MoPI [P63mc], sheet, 3 layers by PBE+D3(BJ) (remark: doubtful) → E_vac − EF 5.20 eV
PbLi2Sn [Fm-3m, no. 225], (110) slab, 9.9 Å thick by DFT (PBE) → E_vac − EF 3.50 eV